First-principles data

| Formula | Symmetry | System | Functional | Lowest optical phonon at the zone centre (negative if imaginary) [cm⁻¹] |
|---|---|---|---|---|
| Nb₂CrMn | Fm3̄m | ε_[001] = -1%, uniaxial | PBEsol | 236.2 |
| TiV₂S₃Se₃ | P3m1 | - | rVV10 | 27.47 |